Computed values

| formula | case | functional | result |
|---|---|---|---|
| intermediate 2 of the aqueous TaO(OH)2-OTaO(OH)2 + H3PO4 reaction (Ta-O bond breaking, cluster model of Ta2O5) | 4 further explicit waters, etchant at 1 mol/L, a path on which the metal first binds the new group; at this point: with the bond whole and a new group other than water on the metal | ωB97M-V/SMD//B3LYP-D4 | Ta-O Wiberg bond order (bond to the leaving group) 0.72; intrinsic atomic orbital charge on the central Ta 1.98 e; intrinsic atomic orbital charge on the leaving O -0.78 e |
| first intermediate (IM1) of the aqueous TaO(OH)2-OTaO(OH)2 + HF reaction (Ta–O cleavage, Ta2O5 cluster model) | 6 further explicit waters, etchant at 1 mol/L, a path on which the metal first binds the new group; at this point: with the bond whole and a new group other than water on the metal | ωB97M-V/SMD//B3LYP-D4 | Ta-O Wiberg bond order (bond to the leaving group) 0.92; intrinsic atomic orbital charge on the central Ta 2.03 e; intrinsic atomic orbital charge on the leaving O -0.79 e; Ta-F Wiberg bond order (new bond) 0.62 |